{"formula": "Mg2Zr2Hg", "sg": "I4/mmm", "xc": "HSE06", "bulk elastic modulus [GPa]": 70}
{"formula": "hcp Mg", "sg": "P63/mmc", "case": "-1.2% uniaxial strain along [11-20]", "xc": "HSE06", "near-Fermi-level density of states (DOS, window half-width ≈ 0.2 eV) [states/eV per atom]": 0.377, "Fermi velocity averaged over the Fermi surface [10⁵ m/s]": 10.15}
{"formula": "NbMo3C2N2", "sg": "P-3m1", "xc": "MACE-MPA-0 (machine-learned potential)", "Voigt–Reuss–Hill shear modulus [GPa]": 117.9, "modulus of elasticity (Hill average) [GPa]": 318.4, "elastic tensor component C11 [GPa]": 505.1, "elastic tensor component C12 [GPa]": 236.6, "elastic tensor component C13 [GPa]": 271.4, "elastic tensor component C33 [GPa]": 660.7}
{"formula": "Ta3ZrSi4Te4", "sg": "I4mm, no. 107", "case": "(001)-plane biaxial strain: +2.4%", "xc": "r2SCAN+D3(BJ)", "remark": "without LO-TO splitting", "highest phonon wavenumber at q = 0 (without LO–TO splitting) [cm^-1]": 390}
{"formula": "MoSi", "sg": "Pm-3m, no. 221", "xc": "HSEsol", "cell volume per atom [Å³ per atom]": 13.5}
{"formula": "Sc2PdAg", "sg": "Fm-3m", "xc": "MACE-MPA-0 (machine-learned potential)", "bulk elastic modulus [GPa]": 81}
{"formula": "SiPtO4", "sg": "Cmmm, no. 65", "xc": "MACE-MPA-0 (machine-learned potential)", "remark": "without LO-TO splitting", "highest phonon wavenumber at q = 0 (without LO–TO splitting) [cm^-1]": 799}
{"formula": "GeSi3", "sg": "R-3", "xc": "MS-B86bl", "theoretical energy gap [eV]": 0.00}